Calculated properties

| Formula | Space group | Case | Functional | Remark | Result |
|---|---|---|---|---|---|
| intermetallic ZnPtSn | F$\bar{4}$3m | - | r²SCAN | - | mean density of states in a window of roughly ±0.2 eV centred on E$_{F}$ 0.362 states/eV per atom; ⟨v$_{F}$⟩ 11.46 10⁵ m/s; Drude ħω_p (rms average over x, y and z) 8.116 eV; ρ × λ (directional average) 8.807 10⁻¹⁶ Ω m² |
| 2H-TaS$_{2}$ | - | uniaxial [1$\bar{1}$00] strain of +3% | r²SCAN-L | - | mean density of states in a window of roughly ±0.2 eV centred on E$_{F}$ 0.821 states/eV per atom |
| W$_{2}$SiGe | Pmmm | - | PBEsol | - | mean density of states in a window of roughly ±0.2 eV centred on E$_{F}$ 0.651 states/eV per atom; ⟨v$_{F}$⟩ 6.570 10⁵ m/s; Voigt–Reuss–Hill shear modulus 74.42 GPa; Young's modulus (Voigt–Reuss–Hill average) 200.8 GPa; Drude ħω_p (rms average over x, y and z) 8.131 eV; ρ × λ (directional average) 5.933 10⁻¹⁶ Ω m² |
| intermetallic Au$_{2}$AgGa | P4/mmm | - | SCAN+rVV10 | - | mean density of states in a window of roughly ±0.2 eV centred on E$_{F}$ 0.354 states/eV per atom; ⟨v$_{F}$⟩ 9.846 10⁵ m/s |
| Nb5Si | Cmmm | - | HSE06 | - | mean density of states in a window of roughly ±0.2 eV centred on E$_{F}$ 0.515 states/eV per atom |
| B2 NiMn | Pm-3m | +4.5% uniaxial strain along [111], other dimensions held | r²SCAN+SOC | - | mean density of states in a window of roughly ±0.2 eV centred on E$_{F}$ 0.512 states/eV per atom; maximum site-projected spin moment 3.899 Bohr magnetons; highest atom-resolved orbital moment m$_{L}$ in absolute value 0.049 Bohr magnetons |
| intermetallic SrAlLaIn | P4mm | - | LAK | - | mean density of states in a window of roughly ±0.2 eV centred on E$_{F}$ 0.567 states/eV per atom |
| intermetallic Rh$_{2}$Cu$_{3}$ | I4/mmm | at 4 gigapascals | TASK | - | mean density of states in a window of roughly ±0.2 eV centred on E$_{F}$ 0.828 states/eV per atom; spin polarisation of the electronic states near the Fermi level -49.94 %; maximum site-projected spin moment 0.752 Bohr magnetons |
| intermetallic Pt$_{2}$Cu$_{5}$Ni | I4/mmm | +1% biaxial strain parallel to (100) | BEEF-vdW | doubtful: the average over energy may be far from the value at the Fermi level itself, and can even change the other way | mean density of states in a window of roughly ±0.2 eV centred on E$_{F}$ 0.720 states/eV per atom |
| ZrCuGe (zirconium copper germanide) | P6$_{3}$/mmc | - | SOGGA | - | mean density of states in a window of roughly ±0.2 eV centred on E$_{F}$ 0.372 states/eV per atom |
| AgGa$_{2}$Ge$_{5}$ (silver gallium germanide) | Fmmm | - | PBEsol | - | mean density of states in a window of roughly ±0.2 eV centred on E$_{F}$ 0.382 states/eV per atom |
| Co$_{2}$GaGe (cobalt gallium germanide) | Fm$\bar{3}$m | +3% biaxial strain parallel to (001) | WC | - | mean density of states in a window of roughly ±0.2 eV centred on E$_{F}$ 0.463 states/eV per atom; ⟨v$_{F}$⟩ 4.072 10⁵ m/s; spin polarisation of the electronic states near the Fermi level 25.41 %; maximum site-projected spin moment 0.648 Bohr magnetons |
| CdSn3 | I4/mmm | on the lattice of InSn3 | WC | doubtful | mean density of states in a window of roughly ±0.2 eV centred on E$_{F}$ 0.523 states/eV per atom; ⟨v$_{F}$⟩ 9.884 10⁵ m/s |
| InCoF$_{6}$ (indium cobalt fluoride) | R$\bar{3}$ | - | PBEsol+SOC | - | mean density of states in a window of roughly ±0.2 eV centred on E$_{F}$ 0.776 states/eV per atom; maximum site-projected spin moment 3.101 Bohr magnetons; highest atom-resolved orbital moment m$_{L}$ in absolute value 0.268 Bohr magnetons |
| La$_{2}$AuSi$_{3}$ (lanthanum gold silicide) | P$\bar{6}$m2 | - | MS1 | - | mean density of states in a window of roughly ±0.2 eV centred on E$_{F}$ 0.495 states/eV per atom |
| In$_{3}$NAs$_{2}$ | P3m1 | uniaxial [0001] strain of -3% | optB88-vdW | - | mean density of states in a window of roughly ±0.2 eV centred on E$_{F}$ 0.115 states/eV per atom |
| intermetallic ZrNbAl$_{4}$ | F$\bar{4}$3m | +1% biaxial strain parallel to (001) | MS0 | - | mean density of states in a window of roughly ±0.2 eV centred on E$_{F}$ 0.368 states/eV per atom; E(ε) − E(0) 2.902 meV per atom; mean in-plane stress σ$_{∥}$ (positive = tensile) 2.835 GPa |
| intermetallic Cu$_{3}$Pt | I4/mmm | - | revTPSS | - | mean density of states in a window of roughly ±0.2 eV centred on E$_{F}$ 0.331 states/eV per atom; ⟨v$_{F}$⟩ 7.379 10⁵ m/s |
| CoPtSi$_{4}$ (cobalt platinum silicide) | P4/mmm | at 12 gigapascals | HISS+SOC | - | mean density of states in a window of roughly ±0.2 eV centred on E$_{F}$ 0.176 states/eV per atom |
| intermetallic ScCo$_{2}$Pb | Fm$\bar{3}$m | - | r²SCAN+SOC | - | mean density of states in a window of roughly ±0.2 eV centred on E$_{F}$ 0.565 states/eV per atom; maximum site-projected spin moment 0.982 Bohr magnetons; highest atom-resolved orbital moment m$_{L}$ in absolute value 0.044 Bohr magnetons |
| VMoSi$_{3}$Ge | Cm | - | r²SCAN | - | mean density of states in a window of roughly ±0.2 eV centred on E$_{F}$ 0.340 states/eV per atom |
| intermetallic LaYPt$_{2}$ | Amm2 | - | HSE06 | - | mean density of states in a window of roughly ±0.2 eV centred on E$_{F}$ 0.575 states/eV per atom; ⟨v$_{F}$⟩ 5.383 10⁵ m/s |
| Ge$_{4}$C | R3m | - | optB88-vdW | - | mean density of states in a window of roughly ±0.2 eV centred on E$_{F}$ 0.141 states/eV per atom |
| dhcp Pd | - | uniaxial [11$\bar{2}$0] strain of -0.8% | HSE06 | - | mean density of states in a window of roughly ±0.2 eV centred on E$_{F}$ 1.154 states/eV per atom; ⟨v$_{F}$⟩ 3.411 10⁵ m/s; E(ε) − E(0) -11.04 meV per atom; applied uniaxial stress (σ > 0 for tension) 4.359 GPa |